Computed values

At the r2SCAN level, the (10-11) surface of CsNdTe2 [R-3m] shows a surface energy of 0.35 J/m².

According to r2SCAN, the (100) surface of orthorhombic Be3 Te4 Zn1 [Pmn2$_1$] has a surface energy of 0.35 J/m².

At the r2SCAN+U level, the (11$\bar{2}$2) surface of trigonal Al6 Ca1 La3 O18 Th2 [P321] shows a surface energy of 1.27 J/m².

According to r2SCAN, the (111) surface of cubic Co3 Ir1 Si8 [Pm$\bar{3}$m] (no spin) has a surface energy of 1.48 J/m².

According to r2SCAN+rVV10, the (10$\bar{1}$1) surface of trigonal As3 B14 P11 [P3m1] (remark: may be polar) has a surface energy of 1.88 J/m².

At the r2SCAN level, the (011) surface of Mg3Ni4P4 [Immm] (no spin) shows a surface energy of 1.16 J/m².

According to r2SCAN, the (11-20) surface of PdPtIn2 [P-3m1] has a surface energy of 1.06 J/m².

According to r2SCAN+rVV10, the (010) surface of Pt2B [Cmcm] has a surface energy of 1.76 J/m².

At the r2SCAN+rVV10 level, the (21-1) surface of Cs5RbPtTe2 [Pm] shows a surface energy of 0.29 J/m².

At the r2SCAN+rVV10 level, the (12$\bar{3}$1) surface of hexagonal P7 Pt9 Sr5 [P$\bar{6}$] shows a surface energy of 1.02 J/m².

At the r2SCAN level, the (112) surface of WCrCo2B2 [Pmn21] shows a surface energy of 3.04 J/m².

According to r2SCAN, the (10$\bar{1}$) surface of monoclinic Ag2 Ga3 Mg2 Na1 S8 [P2] has a surface energy of 0.52 J/m².

According to r2SCAN+rVV10, the (010) surface of orthorhombic Cd1 N2 Si1 [Pna2$_1$] has a surface energy of 2.16 J/m².

According to r2SCAN, the (101) surface of monoclinic Ag1 Ba3 F1 O6 W1 [P2$_1$] has a surface energy of 0.56 J/m².

According to r2SCAN, the (311) surface of cubic Cu6 Mn1 Ta1 [Fm$\bar{3}$m] has a surface energy of 1.71 J/m².

According to r2SCAN, the (001) surface of tetragonal Cu9 Si4 Sr1 [I4/mcm] has a surface energy of 1.36 J/m².

According to r2SCAN+rVV10, the (100) surface of Ag2GeTe3 [Cc] (remark: may be polar) has a surface energy of 0.45 J/m².

At the r2SCAN level, the (10-12) surface of Zr30BeIn4CBi18 [P31m] shows a surface energy of 1.20 J/m².

At the r2SCAN level, the (210) surface of Li2MgMn3O8 [P4332] shows a surface energy of 1.63 J/m².

According to r2SCAN, the (001) surface of tetragonal Ag1 Cu2 Sc2 [I4/mmm] has a surface energy of 1.37 J/m².

According to r2SCAN, the (100) surface of monoclinic As1 Ge1 [C2/m] has a surface energy of 0.04 J/m².

According to r2SCAN, the (001) surface of Mg2MnO4 [P4122] has a surface energy of 1.42 J/m².

At the r2SCAN level, the (211) surface of cubic Be6 Mg4 O25 P6 [P23] shows a surface energy of 0.80 J/m².

According to r2SCAN+rVV10, the (010) surface of orthorhombic Os1 Ru1 Te4 [P2$_1$2$_1$2$_1$] has a surface energy of 1.12 J/m².

According to r2SCAN, the (001) surface of Fe2NiPt2Al [P2/m] has a surface energy of 1.60 J/m².

According to r2SCAN+rVV10, the (010) surface of orthorhombic Cs2 F4 Sr1 [Pbam] has a surface energy of 0.40 J/m².

According to r2SCAN+rVV10, the (10$\bar{2}$) surface of monoclinic Bi4 Mg3 Te9 [C2/m] has a surface energy of 0.42 J/m².

At the r2SCAN level, the (110) surface of tetragonal Ni8 Ru1 [I4/mmm] shows a surface energy of 2.54 J/m².

At the r2SCAN level, the (001) surface of monoclinic Pt2 Ra6 Se1 [C2/m] shows a surface energy of 0.20 J/m².

At the r2SCAN+rVV10 level, the (201) surface of Cs2ThCl4F2 [C2/m] shows a surface energy of 0.24 J/m².

At the r2SCAN level, the (112) surface of tetragonal Hf2 Os10 Sc5 Ta3 [I4/mmm] shows a surface energy of 3.18 J/m².

According to r2SCAN, the (10-13) surface of Ti14W4B4C17 [P-3m1] has a surface energy of 2.98 J/m².